Computed values

r2SCAN (on a learned potential's structures, which DFT didn't relax again where its forces were small, with any size correction from that potential's own relaxations) predicts that Ca₆AuIn₂ (P4₂/mnm) (ion: Ca, by: vacancy, directions: 1) (remark: here with no correction for the supercell's size) has a migration energy for vacancy-mediated Ca diffusion along the most favorable pathway of 0.67 eV.

r2SCAN (on a learned potential's structures, which DFT didn't relax again where its forces were small, with any size correction from that potential's own relaxations) predicts that Ca₃Ga₂Si₂ (Immm) (ion: Ca, by: vacancy, directions: 1) has a migration energy for vacancy-mediated Ca diffusion along the most favorable pathway of 1.12 eV.